First-principles data

crystal & symmetry & functional & field gradient Vzz (Sc) [×10²¹ V/m²] & field gradient's asymmetry (Sc) & quadrupole coupling size (Sc) [MHz] & highest NQR line (Sc) [MHz] & field gradient Vzz (Cu) [×10²¹ V/m²] & field gradient's asymmetry (Cu) \\
\hline
ScCu$_2$Zn$_9$ & I4$_1$/amd & r²SCAN & -0.38 & 0.00 & 2.02 & 0.434 & 1.87 & 0.53 \\